Computed values

crystal & space group & case & theory & remark & magnetic moment [μB per atom] \\
\hline
Pt5Ni7 & #12 & (001) surface, slab thickness = 16.4 Å & HISS & doubtful: the cells may be in different spin or electronic states, so their differences needn't come from the stated change & 0.74 \\
Hf3VS4Se4 & #6 & - & r2SCAN meta-GGA & - & 0.09 \\
CsYMnBr6 & #149 & (11-20) surface, slab thickness = 14.0 Å & EV93 & - & 0.56 \\
BaPb3V2O8 & #38 & - & r2SCAN meta-GGA & - & 0.14 \\
EuAu2Ge2 & #139 & - & LDA+U+SOC & - & 1.40 \\
Sc2HfCu & - & film, in (110) orientation,, thickness t ≈ 9 Å (ordered-cell indices), Mn substitution at the outermost Cu sites & HISS & - & 0.31 \\
TiMnIrGe & #216 & (110) surface, slab thickness = 4.2 Å & DFT (PBEsol) & doubtful & 0.42 \\
Fe7GaAl4 & P-3m1 & (10-10) surface, 3.5 Å film & r2SCAN meta-GGA & - & 1.48 \\
Cs4RhO4 & #87 & - & WC & not the ground state & 0.33 \\
RuFe2Al3 & #123 & (110) surface, slab thickness = 8.2 Å & DFT (PBEsol) & - & 0.58 \\
MnNi & Pmma & - & BLYP & - & 0.26 \\
Cr3Co & #63 & (001) surface, slab thickness = 8.0 Å & DFT (PBEsol) & doubtful & 0.47 \\
MnAlTe4 & P2/m & sheet, 1 layer & HSE06 hybrid DFT & - & 0.47 \\
Fe4CoPt2Ni & #99 & (110) surface, slab thickness = 9.4 Å & DFT (PBEsol) & - & 1.83 \\
SmTiGe & #139 & - & HSE06 hybrid DFT & - & 2.35 \\
Mn3PtS8 & #166 & 2D sheet, 2-layer slab & rVV10 & - & 0.75 \\
TaCuZn2 & - & film, in (110) orientation,, roughly 8 Å in thickness, outermost Cu sites occupied by Co & r2SCAN meta-GGA & - & 0.18 \\
FeSeO & #14 & (010) surface, slab thickness = 10.3 Å & r2SCAN meta-GGA & - & 1.10 \\
SrReF6 & Fm-3m & (001) surface, 13.0 Å film & HSE06 hybrid DFT & - & 0.38 \\
Ba3FeC4 & P-1 & - & HSE12 & - & 0.14 \\
Cs2RuCl6 (cesium hexachlororuthenate(IV)) & #225 & (110) surface, slab thickness = 14.3 Å & r2SCAN meta-GGA & - & 0.22 \\
CoPt & R3m & (11-20) surface, 4.0 Å film & r2SCAN meta-GGA & - & 1.33 \\
LaCrCl2F4 & #139 & - & optPBE-vdW & - & 0.38 \\
V2OF4 & #15 & - & vdW-DF2 & - & 0.57 \\
BaMoF6 & R-3 & - & HSE06 hybrid DFT & - & 0.25 \\
SrMnSb2 & P4/nmm & (100) surface, 4.4 Å film & DFT (PBEsol) & not the ground state & 0.93 \\
Cu4MnTe4 & #121 & (001) surface, slab thickness = 17.7 Å & BEEF-vdW & - & 0.35 \\
NbCoNiAl & #216 & (110) surface, slab thickness = 4.2 Å & DFT (PBEsol) & - & 0.14 \\
CrP (chromium phosphide) & #109 & (100) surface, slab thickness = 9.0 Å & r2SCAN meta-GGA & - & 0.66 \\
CrAsTe & #29 & (100) surface, slab thickness = 12.6 Å & DFT (PBEsol) & - & 1.00 \\
Nb2VSe4 & #12 & (010) surface, slab thickness = 8.6 Å & HSE06 hybrid DFT & not the ground state & 0.43 \\
Fe8Ga & #71 & - & HISS & - & 2.46 \\